{"formula": "K2Cu3P4O12F4", "sg": "No. 14", "xc": "r2SCAN", "calculated dE_g^dir/d ln V [eV]": -0.45, "volume scaling exponent of the magnetic moment": 0.09, "bulk modulus [GPa]": 34.4}
{"formula": "Sr3ZnIn2", "sg": "Cmmm", "xc": "r2SCAN", "imaginary part of the dielectric constant due to interband transitions at 3 eV": 5.2, "imaginary part of the dielectric constant due to interband transitions at 5 eV": 4.2}
{"formula": "Ac2MnO2Se2", "sg": "P-4m2", "xc": "r2SCAN", "first-neighbor distance r(Ac–O) [Å]": 2.46, "first-neighbor distance r(Mn–Se) [Å]": 2.56}
{"formula": "Nb-W compound Nb3W5", "sg": "No. 229", "xc": "r2SCAN", "remark": "metallic, and in good metals electrons carry most of the heat", "Wiedemann–Franz electronic thermal conductivity at 300 K [W/m·K]": 190, "bulk modulus divided by modulus of rigidity": 2.59, "longitudinal sound velocity [km/s]": 5.18, "transverse elastic wave velocity vt [km/s]": 2.61, "mean sound speed [km/s]": 2.93, "Debye temperature TD [K]": 343, "minimal lattice thermal conductivity (k_min) [W/m·K]": 0.89}